Simulation summary

YbCdGe (space group P31m), neutral Cd-on-Ge antisite (next to 6 Cd and 3 Yb), 27-atom cell, from the pure elements | HSE (remark: doubtful: it includes the strain energy of another functional's geometry) | formation enthalpy: 0.81 eV
Ca3Ga5 (space group P21/m), neutral vacancy on the calcium sublattice (V_Ca) (next to 4 Ca and 11 Ga), supercell size: 32 atoms, chemical potential limit: Ga-rich | r²SCAN | formation enthalpy: 0.94 eV
Sr2Ag4ZnSn3 (space group P-4m2), neutral vacancy on the silver sublattice (V_Ag) (site 2 of 3), 30 atoms per supercell, pure elements as reference | optB88-vdW (remark: doubtful: it includes the strain energy of another functional's geometry) | formation enthalpy: 0.26 eV
Sr2Zn3O5 (space group Immm), neutral O vacancy (site 2 of 3), 50-atom cell, from the pure elements | r2SCAN+D3(BJ)-ATM | formation enthalpy: 4.58 eV